{"formula": "TiSn3S4Se4", "sg": "C2/m", "xc": "r2SCAN", "heat of formation [eV/atom]": -0.65}
{"formula": "ordered Ge0.125Si0.875", "sg": "I-42m", "xc": "PBE", "computed largest eigenvalue gap in the neighborhood of the Fermi level [eV]": 0.515, "computed energy gap between occupied and unoccupied states [eV]": 0.515}
{"formula": "AsGa2N", "sg": "P3m1", "case": "(11-20) slab, 7.3 Å thick film", "xc": "WC", "valence band maximum below the vacuum level [eV]": 4.98}
{"formula": "IrO2 (iridium oxide)", "sg": "P4_2/mnm", "case": "(001) slab, 4.7 Å thick film", "xc": "PBEsol", "average nearest-neighbour interatomic distance [Å]": 1.901, "vertical distance between the film's topmost and bottommost nuclei [Å]": 3.090, "min. internuclear distance [Å]": 1.875}
{"formula": "MoTa", "sg": "Cmmm", "case": "(100) slab, 6.4 Å thick film", "xc": "PBE", "density of states N(E) averaged over approximately EF ± 0.2 eV [states/eV per atom]": 1.748}
{"formula": "β-tin nitride", "case": "(0001) slab, 8.6 Å thick film", "xc": "RPBE", "EA [eV]": 5.28}
{"formula": "ordered In0.5Ga0.5Se0.5Te0.5", "case": "point defect Se(Te)[0] in a sheet, 36-atom host supercell, chemical potentials taken from the elemental phases", "xc": "PBE", "E_form [eV]": -0.40}
{"formula": "ordered LiTa0.5Nb0.5O3", "sg": "R-3", "xc": "PBE", "remark": "doubtful: the cell and its end members may not have kept one structure", "mixing energy relative to LiNbO3 and LiTaO3 in the R-3c structure [meV/atom]": -1.459}